{"compound": "K4AuO4", "space_group": "I4/m, no. 87", "method": "r2SCAN", "EFG V_zz (K) [×10²¹ V/m²]": 3.23, "K quadrupolar asymmetry parameter η_Q": 0.45, "absolute value of the nuclear quadrupole coupling constant of potassium [MHz]": 4.71, "highest-frequency K NQR line [MHz]": 2.43, "EFG V_zz (O) [×10²¹ V/m²]": 12.7, "O quadrupolar asymmetry parameter η_Q": 0.31}
{"compound": "Sr2CaAuN", "space_group": "P4/mmm, no. 123", "method": "r2SCAN+rVV10", "EFG V_zz (Sr) [×10²¹ V/m²]": -21.1, "Sr quadrupolar asymmetry parameter η_Q": 0.07, "absolute value of the nuclear quadrupole coupling constant of strontium [MHz]": 155, "highest-frequency Sr NQR line [MHz]": 25.9, "EFG V_zz (Ca) [×10²¹ V/m²]": -12.6, "Ca quadrupolar asymmetry parameter η_Q": 0.00}
{"compound": "Mn3Co2", "space_group": "R-3m, no. 166", "method": "r2SCAN", "EFG V_zz (Co) [×10²¹ V/m²]": 0.58, "Co quadrupolar asymmetry parameter η_Q": 0.01, "absolute value of the nuclear quadrupole coupling constant of cobalt [MHz]": 5.91, "highest-frequency Co NQR line [MHz]": 1.27}
{"compound": "BaYCuTe3", "space_group": "Cmcm, no. 63", "method": "r2SCAN+rVV10", "EFG V_zz (Ba) [×10²¹ V/m²]": -2.25, "Ba quadrupolar asymmetry parameter η_Q": 0.73, "absolute value of the nuclear quadrupole coupling constant of barium [MHz]": 12.9, "highest-frequency Ba NQR line [MHz]": 6.99, "EFG V_zz (Y) [×10²¹ V/m²]": -0.87, "Y quadrupolar asymmetry parameter η_Q": 0.44}
{"compound": "Ba2Pd2Bi", "space_group": "C2/c", "method": "r2SCAN+rVV10", "EFG V_zz (Ba) [×10²¹ V/m²]": 8.50, "Ba quadrupolar asymmetry parameter η_Q": 0.72, "absolute value of the nuclear quadrupole coupling constant of barium [MHz]": 48.5, "highest-frequency Ba NQR line [MHz]": 26.3, "EFG V_zz (Pd) [×10²¹ V/m²]": 14.8, "Pd quadrupolar asymmetry parameter η_Q": 0.43}
{"compound": "Tb2ReB6", "space_group": "Pbam", "method": "r2SCAN", "EFG V_zz (Re) [×10²¹ V/m²]": 10.5, "Re quadrupolar asymmetry parameter η_Q": 0.33, "absolute value of the nuclear quadrupole coupling constant of rhenium [MHz]": 495, "highest-frequency Re NQR line [MHz]": 145}
{"compound": "HfI2Br2", "space_group": "P2/c, no. 13", "method": "r2SCAN+rVV10", "EFG V_zz (Hf) [×10²¹ V/m²]": -9.79, "Hf quadrupolar asymmetry parameter η_Q": 0.56, "absolute value of the nuclear quadrupole coupling constant of hafnium [MHz]": 798, "highest-frequency Hf NQR line [MHz]": 165, "EFG V_zz (I) [×10²¹ V/m²]": -27.6, "I quadrupolar asymmetry parameter η_Q": 0.39}
{"compound": "CsGaBP2O8(OH)", "space_group": "P21/c, no. 14", "method": "r2SCAN", "EFG V_zz (B) [×10²¹ V/m²]": -0.24, "B quadrupolar asymmetry parameter η_Q": 0.22, "absolute value of the nuclear quadrupole coupling constant of boron [MHz]": 0.231, "highest-frequency B NQR line [MHz]": 0.116}
{"compound": "RbK2GeSe3", "space_group": "C2/m, no. 12", "method": "r2SCAN+rVV10", "EFG V_zz (Rb) [×10²¹ V/m²]": -4.65, "Rb quadrupolar asymmetry parameter η_Q": 0.12, "absolute value of the nuclear quadrupole coupling constant of rubidium [MHz]": 15.0, "highest-frequency Rb NQR line [MHz]": 7.52, "EFG V_zz (Ge) [×10²¹ V/m²]": -4.30, "Ge quadrupolar asymmetry parameter η_Q": 0.05}
{"compound": "Ca2YAgTe4", "space_group": "P2/m", "method": "r2SCAN+rVV10", "EFG V_zz (Ag) [×10²¹ V/m²]": 2.65, "Ag quadrupolar asymmetry parameter η_Q": 0.08, "EFG V_zz (Y) [×10²¹ V/m²]": -2.44, "Y quadrupolar asymmetry parameter η_Q": 0.05}
{"compound": "Y2Al", "space_group": "I4/mmm, no. 139", "method": "r2SCAN", "EFG V_zz (Y) [×10²¹ V/m²]": -3.62, "Y quadrupolar asymmetry parameter η_Q": 0.00, "EFG V_zz (Al) [×10²¹ V/m²]": -2.27, "Al quadrupolar asymmetry parameter η_Q": 0.00, "absolute value of the nuclear quadrupole coupling constant of aluminum [MHz]": 8.04, "highest-frequency Al NQR line [MHz]": 2.41}
{"compound": "Hf2V3Ga", "space_group": "R-3m, no. 166", "method": "r2SCAN", "EFG V_zz (Hf) [×10²¹ V/m²]": -12.1, "Hf quadrupolar asymmetry parameter η_Q": 0.05, "absolute value of the nuclear quadrupole coupling constant of hafnium [MHz]": 988, "highest-frequency Hf NQR line [MHz]": 212, "EFG V_zz (V) [×10²¹ V/m²]": 1.98, "V quadrupolar asymmetry parameter η_Q": 0.44}
{"compound": "Rb6TeI2Br2", "space_group": "C2/m, no. 12", "method": "r2SCAN+rVV10", "EFG V_zz (Br) [×10²¹ V/m²]": 1.42, "Br quadrupolar asymmetry parameter η_Q": 0.46, "absolute value of the nuclear quadrupole coupling constant of bromine [MHz]": 10.6, "highest-frequency Br NQR line [MHz]": 5.49}
{"compound": "NbW3", "space_group": "P4/mmm, no. 123", "method": "r2SCAN", "EFG V_zz (Nb) [×10²¹ V/m²]": -0.87, "Nb quadrupolar asymmetry parameter η_Q": 0.00, "absolute value of the nuclear quadrupole coupling constant of niobium [MHz]": 6.70, "highest-frequency Nb NQR line [MHz]": 1.12}
{"compound": "Ba4RhRe2O12", "space_group": "R3m", "method": "r2SCAN", "EFG V_zz (Rh) [×10²¹ V/m²]": 0.22, "Rh quadrupolar asymmetry parameter η_Q": 0.00}
{"compound": "IrGa", "space_group": "C2/m, no. 12", "method": "r2SCAN", "EFG V_zz (Ga) [×10²¹ V/m²]": -5.56, "Ga quadrupolar asymmetry parameter η_Q": 0.27, "absolute value of the nuclear quadrupole coupling constant of gallium [MHz]": 23.0, "highest-frequency Ga NQR line [MHz]": 11.6}